r²SCAN ΔSCF on r²SCAN+rVV10 geometries gives a surface Ni atom (bonded to 6 Al and 4 Ni, and to Si of the adsorbate; 0.2 Å below the adsorbate-free surface's top heavy atom) beside intact adsorbed Si(OEt)4 on bare NiAl(110) (coverage 1.08 per nm²) (remark: its lab check passed, but had no case like this; partly dissociated, with a bond stretched by over 18%) a Ni 2p3/2 core-electron binding energy (CEBE) from E_F on a scale anchored to one measured line of 853.32 eV, a Ni 2p3/2 chemical shift referenced to the substrate's own Ni 2p3/2 line of 0.45 eV, an initial-state contribution to the Ni 2p3/2 core-level shift relative to the substrate peak of 0.33 eV and a Ni 2p3/2 core-level shift from the substrate line (final-state part only) of 0.12 eV.
RPBE ΔSCF on r²SCAN+rVV10 geometries predicts that a surface Ni atom (bonded to 4 Si, and to Cl of the adsorbate; 0.2 Å above the adsorbate-free surface's top heavy atom) beside intact adsorbed SiMe3Cl on bare NiSi(010), in the setting Pnma, whose b is the shortest axis (coverage 0.89 per nm²) (remark: its lab check passed, but had no case like this; the thin slab distorts; the surface is metastable, as it has a lower form; its calibration, in a metal, may not carry over; at best metastable, as a reacted form is lower) has a Ni 2p3/2 core-electron binding energy (CEBE) from E_F on a scale anchored to one measured line of 852.81 eV.